Calculated properties

Ni2IrPtCu2Al2 (P-4m2, no. 115) / DFT (LDA) (remark: doubtful: it includes the strain energy of another functional's geometry) / formation enthalpy -0.39 eV atom⁻¹
TaNbW2Co8 (P3m1) / vdW-DF-cx (remark: doubtful: it includes the strain energy of another functional's geometry) / formation enthalpy -0.14 eV atom⁻¹
Ba5CuZn4 (P4/mmm, no. 123) / GAM / formation enthalpy 0.04 eV atom⁻¹
Ni3FeS4 (I-42m) / DFT-PBEsol / formation enthalpy -0.43 eV atom⁻¹
C4H9NO4Se (Pc, no. 7) / MACE-MPA-0+D3(BJ) (machine-learned potential) / formation enthalpy -0.73 eV atom⁻¹
Fe4Pt3Ni (Pmmm) / PET-OMat-S (machine-learned potential) / formation enthalpy -0.20 eV atom⁻¹
Ga2Al2NP3 (P3m1) / vdW-DF3-opt1 (remark: doubtful: it includes the strain energy of another functional's geometry) / formation enthalpy -0.49 eV atom⁻¹
PbZn4Se5 (I4/mmm, no. 139) / optPBE-vdW / formation enthalpy -0.39 eV atom⁻¹
Fe3AlSiGe (P4/nmm, no. 129) / DFT-PBEsol / formation enthalpy -0.38 eV atom⁻¹
MgMnCoPt (F-43m, no. 216) / MACE-MPA-0 (machine-learned potential) / formation enthalpy -0.28 eV atom⁻¹
Hf4NiP (P4/mcc, no. 124) / DFT-PBEsol / formation enthalpy -0.69 eV atom⁻¹
V3Fe4Ga (Pmmm) / MACE-MPA-0 (machine-learned potential) / formation enthalpy -0.18 eV atom⁻¹